First-principles data

[r2SCAN+SOC] (110)-oriented AuCu8 surface (space group #139), film 10.9 angstroms in thickness: vacuum work function = 4.49 eV
[MACE-MPA-0 (machine-learned potential)] BaPtZn3 (space group #36) (remark: without LO-TO splitting): highest optical phonon frequency at Γ = 171 cm⁻¹
[DFT-r2SCAN] V3Al (space group Pm-3n), As substituting for Al, 25% As: DOS within ~0.4 eV of E_F = 1.184 states/eV per atom, near-E_F spin polarization = -16.51 %, total magnetization of the cell = 5.069 μ_B, largest atomic spin magnetic moment = 0.333 μ_B
[HSE06+D3(BJ)] 2H-WS2 (space group P63/mmc), Ir substituting for W, 1 in 8: substitution energy = 4.37 eV
[DFT-r2SCAN] (001)-oriented CaMg4Au2 surface (space group #136), film 4.4 angstroms in thickness: DOS within ~0.2 eV of E_F = 0.461 states/eV per atom
[DFT-r2SCAN] (10-10)-oriented CaVGe3 surface (space group #194), film 10.6 angstroms in thickness: vacuum work function = 4.12 eV
[DFT-PBEsol] (101)-oriented Sr2PdGa10 surface (space group #139), film 4.3 angstroms in thickness: surface energy σ = 0.93 J m-2
[DFT-r2SCAN] ZrAuCu4 (space group #216), neutral antisite Cu on the Zr sublattice (Cu_Zr), simulation box of 24 atoms: DOS within ~0.4 eV of E_F = 0.441 states/eV per atom
[MACE-MPA-0 (machine-learned potential)] (110)-oriented V4MoPt5 surface (space group #123), film 3.8 angstroms in thickness: surface energy σ = 2.34 J m-2
[vdW-DF2] TaRuCoAl (space group #216), Si-for-Al substitution (Si_Al), sublattice concentration 1/8 (remark: doubtful: it includes the strain energy of another functional's geometry): substitution energy = 1.27 eV
[DFT-HSE06] ordered Ta0.5Nb0.5N (space group #189) (remark: doubtful: it includes the strain energy of another functional's geometry): formation energy per atom = -1.29 eV per atom
[BEEF-vdW] InB3P2As2 (space group Amm2), Te substituting for As, 1 in 18: DOS within ~0.4 eV of E_F = 0.124 states/eV per atom